1. ordered Si₀.₅Ge₀.₄Sn₀.₁ (No. 5), Sb incorporated on the Sn sublattice (Sb_Sn), 25% Sb: vdW-DF3-opt2 (remark: doubtful: the k-mesh, or the interpolation on it, may be too coarse) theoretical largest energy gap near the Fermi level 0.403 eV
2. Rb₂CrF₅ (No. 123): r²SCAN largest on-site spin moment 2.522 μB
3. Ru₅CoAl₆ (No. 123), neutral vacant Ru site (Va_Ru) (site 3 of 3), 24-atom cell: HSE DOS near EF (about ±0.4 eV) 0.440 states/eV per atom
4. (0 0 1)-oriented ZrAg₄ surface (No. 71), 7.3 Å film: SevenNet-0 (machine-learned potential) surface formation energy 0.95 J m-2
5. Ru3Ir (P-6m2), (11-20) surface, 6.7 Å film: vdW-DF-cx work function Φ 4.36 eV
6. (1 0 0)-oriented SrCoSi surface (No. 129), 3.9 Å film: mBEEF DOS near EF (about ±0.2 eV) 0.660 states/eV per atom
7. Nb2TiC3 (C2/m), (010) surface, 4.7 Å film: HSE DOS near EF (about ±0.2 eV) 0.253 states/eV per atom
8. ordered MgPbS₁.₇₅Se₀.₂₅ (No. 12), neutral vacant S site (Va_S) (site 4 of 4), 32-atom cell, from the pure elements: HSE (remark: doubtful: it includes the strain energy of another functional's geometry) formation energy 2.57 eV
9. NaZnSeH (No. 166), neutral vacant Na site (Va_Na) (next to 6 Se), 32-atom cell, from the pure elements: r²SCAN formation energy 3.06 eV
10. ordered Hf₀.₅Zr₁.₅TaN₃ (No. 8), S incorporated on the N sublattice (S_N) (next to 2 Hf, 2 Ta and 2 Zr), 1 in 18: r2SCAN+rVV10 (remark: doubtful: it includes the strain energy of another functional's geometry) ΔE_sub 2.76 eV
11. In₆AsSb₅ (No. 99), Sn incorporated on the In sublattice (Sn_In) (next to 2 In and 8 Sb), 1 in 12: r²SCAN ΔV/V (per-atom volumes) -3.287 %
12. B2PAs (I-42d), (110) surface, 9.8 Å film: HISS (remark: doubtful: it includes the strain energy of another functional's geometry) surface formation energy 1.99 J m-2